formula	symmetry	system	method	remark	result
amorphous In-Ga mixed oxide with a molar In-to-Ga ratio of 1:2	-	O atom (bonded to 1 In and 2 Ga at 1.84 to 2.13 Å), defect-free, melt-quenched sample 3	r²SCAN	such values missed their lab check; a learned potential made the glass	¹⁷O C_Q 5.54 MHz; asymmetry parameter η of the electric field gradient tensor 0.49
clean (0001) surface of cobalt	-	surface Co atom (bonded to 9 Co, and to O of the adsorbate; 0.1 Å above the adsorbate-free surface's top heavy atom; one of 2 alike) beside intact adsorbed acetone, surface coverage 1.19 nm⁻²	RPBE ΔSCF on r²SCAN+rVV10 geometries	about the mean of a spin-split line	ΔBE(Co 2p3/2) vs. the substrate peak -0.15 eV
atomic F on the Ru/Si-terminated CsCl-type RuSi(110) surface	-	most favorable site, 1.4 F atoms nm⁻²	rev-vdW-DF2	this method missed its lab check on pure metals	binding energy of F with respect to gaseous HF less half a H$_2$ molecule, negative if exothermic -0.90 eV
Ti(CH$_3$)$_2$* + H* -> Ti(CH$_3$)* + CH$_4$* on Si/Ti-terminated Ti$_5$Si$_3$ (0001)	-	-	RPBE//rev-vdW-DF2	the program warned about an electronic state; only an estimate, as no saddle converged	ΔE‡ from the separately adsorbed reactants 1.89 eV
tungstenite (WS$_2$)	P6$_3$/mmc	W vacancy next to a H interstitial defect, 2H polytype, at the measured lattice, charge -2, Cs symmetry, local vibrational mode: the 2nd highest of 3, a bend or wag of H across its bond to S	r²SCAN	-	H→D isotope shift of the defect's harmonic vibrational frequency -196.5 cm^-1; ratio of harmonic wavenumbers before and after replacing the H atom in the defect with deuterium 1.382; isotopic shift of the harmonic frequency on replacing ³²S with ³⁴S at one site 1.35 Å from the H atom of the defect -0.7 cm^-1
clean β2(2×4)-reconstructed InAs(001)	-	reaction Ga(C2H5)3(g) → Ga(C2H5)2* + C2H5* (dissociative adsorption; Ga(C2H5)2 goes to the As atom and C2H5 to the In atom) at a threefold atom at the trench's edge and the dimer atom that it bears (bare In and bare As), 2.96 nm² supercell	r²SCAN+rVV10	-	R(Ga-As) in the transition-state geometry, new bond 2.56 Å; R(C-In) in the transition-state geometry, new bond 2.39 Å; d(Ga–C) at the TS (bond cleaved) 2.40 Å; lower bound on the imaginary mode frequency at the first-order saddle point 42 cm^-1
interstitial O at the Σ11 (113)[1-10] symmetric tilt grain boundary in fluorite CoSi2	-	most stable interstitial site that displaces no host atom, one solute atom per 0.94 nm²	r²SCAN	not checked against measurements; it's nearly two separate defects in one place	E$_{segr}$ vs interstitial solute in bulk CoSi$_2$ (<0 = bound) -1.16 eV
amorphous In-Zn oxide (In:Zn = 2:1)	-	Zn atom (bonded to 4 O; 3.68 Å from the defect) at interstitial H (charge -1; as H on metal; nearest metals In at 1.8 Å, In at 1.9 Å, In at 3.0 Å, In at 3.4 Å and Zn at 3.7 Å)	HSE06 on r²SCAN geometries	such values missed their lab check; a learned potential made the glass; usually not the lowest form at this charge; includes a lasting rearrangement of the glass	⁶⁷Zn NMR quadrupolar coupling parameter C_Q 32.7 MHz
the aqueous cleavage of the Si-Ge bond of Si(GeH3)(OH)2-GeH3 (a cluster model of SiGe) by OH⁻	-	no further explicit waters, etchant at 1 mol/L, associative path	ωB97M-V/C-PCM//B3LYP-D4	this method missed its lab check; the change with temperature is unreliable; with so few waters the barrier may be far off; ωB97M-V's barriers for Ge and SiGe are far above those from measured etch rates	lg(k/s⁻¹) per bond from Eyring theory at 80 °C and c(etchant) = 1 mol/L 5.4
Pd substituting for one Mo atom 0.7 Å beneath the stepped Mo(321) surface	-	-	BEEF-vdW on rescaled rev-vdW-DF2 geometries	the same calculation in rev-vdW-DF2 missed its lab check on pure metals	substitution energy E$_{sub}$ (Pd on the Mo site, elemental solid reference states) -0.21 eV; E$_{seg}$ (vs. equivalent site 4.0 Å deep, negative when this site is preferred) -1.09 eV
gaseous CoEt(CO)4⁺	-	cation of: tetracarbonyl(ethyl)cobalt	ωB97M-V//ωB97X-D3(BJ)	-	2S+1 (ground state) 2
one H₂O added to a-In-Ga-O (In:Ga = 1:5), either as a molecule or as 2 OH	-	at a site beside a void where it rests at charge 0 as two hydroxyls, with O bonded to Ga at 1.92 Å, In at 2.15 Å, and O bonded to Ga at 1.95 Å, In at 2.18 Å	r²SCAN	a learned potential made the glass; not checked against measurements, and a related check on crystals missed; one site in one model; includes a lasting rearrangement of the glass	E$_{2OH}$ − E$_{molecule}$ -0.32 eV
wurtzite InN	P6$_3$mc	Pt-for-In substitution	HSE06	a further charge may be stable; this method missed its lab check	minimum stable charge state 0.00 e
hydroxylated anatase TiO2(001), with 4.7 terminal OH per nm²	-	N atom (in C4H12NSi; bonded to 2 C and Si) of the adsorbed product of the step O-H* + SiH2(NEt2)2 → O-SiH2(NEt2)* + HNEt2, coverage 0.78 per nm²	r²SCAN ΔSCF on r²SCAN+rVV10 geometries	not checked against measurements; the real surface's full reconstruction is left out; the product may have lower forms	N 1s chemical shift of binding energy relative to N bonded to 2 C and Si in free-molecule SiH2(NEt2)2 -0.19 eV; initial-state part of the N 1s shift (relative to N bonded to 2 C and Si in gaseous SiH2(NEt2)2) 0.73 eV; final-state (screening) part of the N 1s shift (relative to N bonded to 2 C and Si in gaseous SiH2(NEt2)2) -0.92 eV
Cu(dmap)2 adsorbed on Al-terminated θ-CuAl2(001) precovered with 15.9 Al per nm²	-	1.83 nm² cell, dmap: 1-dimethylamino-2-propoxide	optB88-vdW//rev-vdW-DF2	the same calculation in rev-vdW-DF2 missed its lab check on clean surfaces; an adsorbed state may be short-lived; a bond is so stretched that an adsorbate may be little more than its pieces; the clean surface was searched harder than the layer; it binds differently on the clean surface	ΔΔE_ads vs. clean surface (positive = weaker binding) 0.41 eV
MgZnO$_2$ in space group Pmc2₁ doped to 2.6×10²¹ cm⁻³ with In on the Mg sublattice (12.5% of sites)	-	periodically doped ordered alloy, neutral impurities, r2SCAN cell parameters from before doping, excluding SOC	LAK on r²SCAN geometries	the same calculation in HSE06 missed its lab check	theoretical E$_g$(charged) − E$_g$(neutral) for the undoped host with as many extra electrons in jellium -0.029 eV; optical band gap widening (undoped host, same electron concentration, jellium background) 1.556 eV; optical effective mass of the undoped host with the same number of electrons added in a jellium background 0.595 m₀; bare plasma frequency ω$_p$ of the dopant-free host with equally many electrons in jellium 2.48 eV
amorphous Ga-Zn mixed oxide with a molar Ga-to-Zn ratio of 2:1	-	Ga atom (bonded to 5 O; 2.40 Å from the defect) at interstitial H (charge +1; as a hydroxyl; nearest metals Ga at 2.4 Å, Ga at 2.4 Å, Ga at 2.6 Å, Ga at 2.9 Å and Ga at 2.9 Å)	r²SCAN	not checked against measurements; a learned potential made the glass; includes a lasting rearrangement of the glass; without the cell's charged background, about 0.2 eV higher per unit of positive charge; with the core hole its sign may differ	initial-state Ga 1s core-level shift (CLS) from the mean Ga binding energy in the defect-free film 0.34 eV; initial-state gallium 1s core-electron binding energy minus that of the same atom without the defect 0.18 eV
reaction ScCp2Cl* → ScCpCl* + (Cp)* on Al/Sc-terminated Al3Sc(111) precovered with 2.5 (Cp) per nm²	-	supercell area of 2.03 nm²	harmonic transition-state theory on r²SCAN+rVV10//rev-vdW-DF2	the same calculation in rev-vdW-DF2 missed its lab check on clean surfaces' barriers; the path may rise further; a lower path may have been missed; only an estimate, as no saddle converged; may be too fast, as any rise to the separated fragments isn't counted; DFT didn't follow the whole path	base-10 logarithm of the reaction probability per incident gas molecule at 300 °C, if not blocked by the layer -7.9
Si-H oxidation of SiH(OH)$_2$-H by H$_2$O$_2$(aq)	-	3 extra explicit H2O, [etchant] = 1 M, multistep oxidation, not the lowest path found	ωB97M-V/C-PCM//B3LYP-D4	this method missed its lab check; probably too high, as this functional overestimates saddles with a long O-O bond	Gibbs free energy barrier at 25 °C (largest rise from the reactants or any preceding minimum) 126.8 kJ/mol
amorphous InGaZnO_x (In/Ga/Zn molar ratio 1/4/1)	-	O atom (bonded to 3 Ga; 2.90 Å from the defect) at an O vacancy (charge 0; the missing O was bonded to 3 Ga; nearest metals Ga at 1.5 Å, Ga at 1.7 Å, Ga at 2.5 Å, Ga at 3.3 Å and Ga at 3.5 Å)	LAK on r²SCAN geometries	such values missed their lab check; a learned potential made the glass	¹⁷O C_Q 4.25 MHz
H/Si(110) surface, H-covered everywhere but the reaction site	-	reaction Ge2H6(g) → Ge2H5* + H* (dissociative adsorption) at two top atoms that face each other across a trough (bare Si and bare Si), 1.25 nm² supercell	transition-state theory on RPBE//r²SCAN+rVV10	r2SCAN+rVV10 missed its lab check on barriers; a barrierless path may exist	log10 of the gas-surface reaction rate in s⁻¹ per free site at a reactant gas pressure of 1 Torr and 400 °C -1.1; log10 of the gas-surface reaction rate in s⁻¹ per free site at a reactant gas pressure of 1 Torr and 600 °C -0.5; log10 of the gas-surface reaction rate in s⁻¹ per free site at a reactant gas pressure of 1 Torr and 800 °C -0.1; log10 of the gas-surface reaction rate in s⁻¹ per free site at a reactant gas pressure of 1 Torr and 1000 °C 0.3
HfZrO4	Pc	F on O's site next to Sr on Hf's site, polar orthorhombic phase, Hf and Zr in alternate (001) planes, charge 0, spin 1/2, on the O site with 2 Hf and 1 Zr at a mean 2.11 Å, about C1 symmetry, nucleus: Hf with 7 O at 2.09 to 2.19 Å, 2.12 Å from the atom with the most spin	HSE06	this charge is never the stable one; the defect's images may have set the spin's place; the isotropic part lacks core polarization	¹⁷⁷Hf principal hyperfine coupling constant (smallest in magnitude) -14.1 MHz; ¹⁷⁷Hf HFC principal value A$_{ii}$ (second largest in magnitude) -14.3 MHz; ¹⁷⁷Hf principal hyperfine coupling constant (largest in magnitude) -15.6 MHz
monoclinic ZrO$_2$($\bar{1}$11) hydroxylated to 4.5 bridged OH groups/nm²	-	O atom (bonded to C, and to Zr of the surface) of intact adsorbed RuCpEt(CO)2, surface coverage 0.75 nm⁻²	r²SCAN on r²SCAN+rVV10 geometries	-	Bader atomic charge q(O) in the electronic ground state -1.21 e; Bader charge on core-ionised O, counting the hole's positive charge -0.73 e; core-hole-induced increase in the adsorbate's Bader electron count (overestimates CT) 0.09
reaction Al(dmap)(CH3)2* → Al(CH3)2* + dmap* on Ni(111)	-	dmap: 1-dimethylamino-2-propoxide	harmonic transition-state theory on RPBE//rev-vdW-DF2	a pose with a barely broken bond is lower; only an estimate, as no saddle converged; further bonds break past the saddle; the reactant is unbound in this method, so this means little	log₁₀ of the forward rate constant k$_f$ (s⁻¹) at 200 °C -5.1; log₁₀ of the forward rate constant k$_f$ (s⁻¹) at 300 °C -2.0; log₁₀ of the forward rate constant k$_f$ (s⁻¹) at 400 °C 0.1